Calculated properties

Ti5P3 [P63/mcm], (10-12) surface by r2SCAN → work function 3.88 eV
TaOs3 [Pm-3m], (211) surface by r2SCAN → work function 4.67 eV
SiTe(001) surface [Cmcm] by r2SCAN+rVV10 → work function 3.94 eV
BiSr2(101) surface [I4/mmm] by r2SCAN+rVV10 → work function 2.39 eV
Bi2AgAc(101) surface [P4/nmm] by r2SCAN+rVV10 → work function 4.09 eV
Au2ZnGa2 [P63/mmc], (10-11) surface by r2SCAN → work function 4.39 eV
Mn2TaB4(015) surface [Immm] by r2SCAN → work function 4.48 eV
Co2Fe7(12-33) surface [P-3m1] by r2SCAN → work function 4.18 eV